Compound; Symmetry; System; Theory; Remark; Result
Li1 Rh1 S2; P-3m1; -; r²SCAN; -; bulk modulus B 76 GPa
Cu4HfTe4; I-42m; gap: HSE06, wavelength: 800, thickness: 500; r²SCAN; -; computed Kane energy at the minimum direct band gap 0.98 eV
Mg1 Pd8; I4/mmm; (301) slab; r²SCAN; -; specific surface energy 1.49 J/m^2
Mg1 S2 Zn1; P-4m2; -; HISS; -; "computed E_g (HISS) 4.41 eV; computed excess of the smallest direct bandgap over the fundamental bandgap at the HISS level 0.00 eV"
chalcopyrite BeSiAs2; I-42d; -; AMSET without the carriers' screening of phonons (r²SCAN's bands fitted to HSE06's, with spin-orbit coupling); -; "n-type carrier mobility at 900 K computed with AMSET 141 cm²/Vs; maximum n-type power factor at 900 K (AMSET) 84.3 μW/(cm K²); Seebeck coefficient calculated with AMSET at 900 K and an electron concentration of 10¹⁹ cm⁻³ -450 μV K⁻¹; maximum figure of merit zT under electron doping at 900 K using an assumed lattice thermal conductivity 2.59; AMSET-calculated n-type mobility at 900 K along the axis with the second-highest mobility 134 cm²/Vs; intrinsic electron–polar-phonon scattering rate at 900 K 25.8 per ps"
Ca3 O4 Sr1; Pm-3m; -; HSE; -; "computed E_g^dir 5.02 eV; computed E_g^SOC 4.98 eV"
N4 Si1 Sn1 Zn2; Pc; -; HSE; -; computed band gap 2.89 eV
Ba1 Mn1 O6 Te1; P312; -; Meep, on r²SCAN+U with the gap of HSE06; -; "extinction ratio of the wire-grid polariser at a wavelength of 193 nm 28.7 dB; pass-axis transmittance of the wire grid at 193 nm 31 %"
CaCu5-type GdFe₅; -; -; r²SCAN; -; formation enthalpy 0.00 eV/atom
calcium tellurite; P2₁; -; r²SCAN with the gap of HSE06, with independent particles; -; "optical constant k of the film at 532 nm 0.00; film RI at 532 nm 1.86"
Hf1 N1 Sc2; P6₃/mmc; -; r²SCAN; -; "density ρ 6.73 g/cm^3; energy relative to competing phases 93 meV per atom; cohesive energy (E_coh) 5.82 eV/atom; DOS at the Fermi level 0.75 per eV per atom"
Ba1 Cd4 Ge2; P4₂/mnm; (211) slab; r²SCAN; -; E_vac − E_F 3.65 eV
Sc1 Sn3; Pm-3m; -; r²SCAN; -; "G-modulus 13 GPa; Young's modulus E 36 GPa"
Ag2 Ge1 Mg1 O4; I-4; -; HSE; -; "lattice contribution to the thermal conductivity at room temperature, maximum over all directions (Boltzmann transport, HSE06) 1.09 W/(m·K); HSE06 gain in phonon thermal conductivity at room temperature on removing isotope scattering 0.3 %"
Ag2 Se2 Sn1 Te1; Cmc2₁; -; r²SCAN+rVV10; -; total magnetic moment per atom 0.00 μB per atom
Mg1 Sc2 Te4; C2/m; -; HSE; -; "computed E_g^dir 1.35 eV; density ρ 5.10 g/cm^3; energy relative to competing phases 1 meV per atom"
Al2 Ba1 O8 Ti2; P-3; -; HSE; -; computed band gap 6.57 eV
N6 Sr7 Zr1; Pbcn; -; AMSET (on r²SCAN's bands); -; "μ_n (photodiode) 56.8 cm²/Vs; hole drift mobility in the photodiode 1.0 cm²/Vs"
Hf2 N2 Y1; Immm; -; r²SCAN; -; "density ρ 10.21 g/cm^3; energy relative to competing phases 57 meV per atom; cohesive energy (E_coh) 6.87 eV/atom; DOS at the Fermi level 0.39 per eV per atom"
Cr1 P1 Se3; C2/m; -; r²SCAN+rVV10; -; "density ρ 4.82 g/cm^3; energy relative to competing phases 22 meV per atom; cohesive energy (E_coh) 3.53 eV/atom"
O6 Pb1 Sr1 Te1; P312; -; r²SCAN; -; optical dielectric constant calculated with r2SCAN 3.63
Al4 Fe3 Mn2; I4/mmm; without spin polarization; r²SCAN; -; V/N 11.4 Å³/atom
magnesium ditantalate; Pbcn; -; HSE; -; total magnetic moment per atom 0.00 μB per atom
Ge1 O16 Si7; P3₁21; (10-10) slab; r²SCAN; perhaps lowered by a distortion; specific surface energy 2.19 J/m^2